Calculated properties

La5AgZn4 in P4/mmm was studied in r2SCAN, where its Drude plasma energy ħΩ_p equals 3.80 eV, its Fermi velocity v_F (rms) equals 4.10 ×10⁵ m/s, its electrical resistivity times electron MFP equals 16.6 ×10⁻¹⁶ Ω m², its ħω_p,min equals 3.04 eV, its ħω_p (max) equals 4.12 eV and its ρ × λ (best axis) equals 14.4 ×10⁻¹⁶ Ω m². K3NaBr4 in Cmmm was studied in r2SCAN+rVV10, where its potassium 3p occupation number per atom equals 6.0, its K 3p-band center vs. VBM (occupied states) equals -11.42 eV, its bromine 4p occupation number per atom equals 5.8 and its Br 4p-band center vs. VBM (occupied states) equals -0.58 eV. Y3IrO7 in Cmcm was studied in r2SCAN, where its T_MFA equals 96 K, its Θ_CW equals -103 K, its magnon bandwidth equals 30 meV, its maximum spin wave speed c_max equals 14 km/s and its smallest spin wave velocity equals 7.0 km/s. Within r2SCAN+rVV10, C13H12ClCuN9S in Cmc21 is found to have a local magnetic moment on Cu of 0.69 Bohr magnetons. Within r2SCAN, GaMn2B2 in Cmmm is found to have a minimum B–B interatomic distance of 1.73 Å, a nearest-neighbour Mn–B distance of 2.23 Å and a nearest-neighbour Ga–B distance of 2.29 Å. Li5BSe4 in Pmmn was studied in r2SCAN shifted to the HSE06 gap, where its E_onset (direct absorption, α = 1/μm) equals 4.01 eV, its theoretical blueshift of the absorption onset from the bandgap equals 0.41 eV, its E_onset (direct absorption, α = 10/μm) equals 4.34 eV, its linear absorption coefficient (direct transitions, 589 nm) equals 0.00 per μm and its photovoltaic efficiency limit of a 0.5 μm film from direct optical transitions equals 0.0 %. PbAg2SrF8 in Pmmm was studied in r2SCAN, where its Fermi-level density of states g(E_F) in the presence of SOC equals 0.17 per eV per atom. Within r2SCAN, Sc4RhPt2Zn in R-3m is found to have an ε_2 at 0.5 eV excluding the intraband (Drude) term of 92, an ε_2 at 0.75 eV excluding the intraband (Drude) term of 54, an ε_2 at 1 eV excluding the intraband (Drude) term of 30, an ε_2 at 1.25 eV excluding the intraband (Drude) term of 17, an ε_2 at 1.5 eV excluding the intraband (Drude) term of 10 and an ε_2 at 2 eV excluding the intraband (Drude) term of 7.3.